Simulation summary

HgSb$_2$S$_2$Cl$_2$ [No. 12] / DFT-HSE06 / CBM effective mass: 0.25 m_e
KBr$_2$Cl [No. 166] / DFT-r2SCAN / CBM effective mass: 0.98 m_e
HfTeH$_2$ [No. 160] / DFT-HSE06 / CBM effective mass: 0.27 m_e
KAlS$_2$ [No. 5] / vdW-DF3-opt2 / CBM effective mass: 0.36 m_e
Fe$_4$As$_3$PTe$_4$ [No. 1] / DFT-PBEsol / CBM effective mass: 0.95 m_e
Ga$_3$Al$_3$P$_4$As$_2$ [No. 25] / TASK (remark: doubtful) / CBM effective mass: 0.39 m_e
Ga$_2$Al$_3$As$_5$ [No. 8] / r2SCAN+D4 (remark: doubtful) / CBM effective mass: 0.34 m_e
Ag2AsPN4 [I-4] / DFT-r2SCAN / CBM effective mass: 0.30 m_e